Simulation summary

Q: What does rev-vdW-DF2 give for the band of the Mo-Cl stretch of Cl bonded to Mo (one mode per cell) at the reacting site after the step O-H* + O-MoCl4* → (O)2MoCl3* + HCl (earlier: MoCl5 binds at O-H and loses Cl as HCl) on amorphous SiO2 with a surface OH density of 4.1 nm⁻² (A_cell = 1.5 nm²) (remark: one small patch, and a learned potential made the glass; another conformer than in r2SCAN+rVV10; the product may have lower forms)?
A: The mean length of the bonds involved in the stretch is 2.298 Å.